Calculated properties

PET-OMAD-S (machine-learned potential) run on CuSbSn (F-43m) (remark: without LO-TO splitting) finished: highest optical phonon frequency at Γ = 112 1/cm